Experimentally, Co0.5Ni0.5 (alloy, fcc, Fm-3m) has a saturation moment per atom of 1.173 μB (298 K). We ran r2SCAN on L10 CoNi and found that its net magnetic moment μ is 1.3 μB/atom.
When SrV2H6 (P6/mmm) is calculated with r2SCAN, the crystal density is 3.48 g/cm3, the energy above the convex hull of competing phases is 19 meV per atom and the cohesive energy is 3.20 eV/atom.
When hexagonal InNbS2 (P-6m2) is calculated with r2SCAN, the excess of the DOS just below EF over the DOS just above EF is 5.6 % and the lesser of the two DOS values on either side of the Fermi level is 0.31 per eV per atom.
When tetragonal DyMgSn (I4/mmm) is calculated with r2SCAN+rVV10 (remark: 4f moments left out), the net magnetic moment μ is 0.0 μB/atom.
We ran r2SCAN+U on orthorhombic BaV10O15 (Cmce) and found that its crystal density is 5.24 g/cm3 and its energy above the convex hull of competing phases is -23 meV per atom.
When cubic Ti6Fe7Al16 (Fm-3m) is calculated with r2SCAN, the heat of formation is -0.3 eV/atom.
When monoclinic YFe3Al9 (C2/m) is calculated with r2SCAN, the shear modulus is 85 GPa and the elastic modulus (E) is 203 GPa.
We ran r2SCAN+DMFT at 600 K with no U on the anions, paramagnetic on orthorhombic CsSmMnSe3 (Cmcm) (double counting: following, bands: r2scan, kelvin: 600) (remark: 4f levels left out; 4f moments left out) and found that its energy gap from paramagnetic DMFT is 2.19 eV, its largest long-lived local moment of the paramagnet along a single axis from dynamical mean-field theory is 4.68 μB and its largest equal-time local moment ⟨m_z²⟩^(1/2) from dynamical mean-field theory (DMFT) is 4.72 μB.